With Meep, on r2SCAN with the gap of VASP's r2SCAN, we obtain for Cs4Dy3BiS8 [R-3m] (gap: own, wavelength: 203, period: 106, width: 32, height: 158) a wire-grid extinction ratio at 203 nm of 50.5 dB and a wire-grid transmittance at 203 nm of 27 %.